First-principles data

At the r²SCAN on HSE06 geometries level, F on O's site in hexagonal La2O3 in P-3m1 (charge 0, spin 1/2, on the O site with 6 La at a mean 2.73 Å, about C3v symmetry, nucleus: La with 7 O at 2.33 to 2.75 Å, 3.86 Å from the atom with the most spin, mean of 3 alike) (remark: hardly checked against measurements for such a metal; this charge is never the stable one; the defect's images may have set the spin's place; the orbital term is left out, and may be large; the isotropic part lacks core polarization) shows an isotropic ¹³⁹La hyperfine coupling a of 13.4 MHz and an axial ¹³⁹La hyperfine coupling b (A∥ = a + 2b) of 0.24 MHz.